Computed values

Calculations on monoclinic In3SnBi2 (C2/c) with r2SCAN+rVV10 yield an absorption cross section per unit volume of a small sphere in water from 400 to 700 nm of 7.1 μm²/μm³ and an absorption cross section per unit volume of a small sphere in water from 700 to 1350 nm of 2.2 μm²/μm³.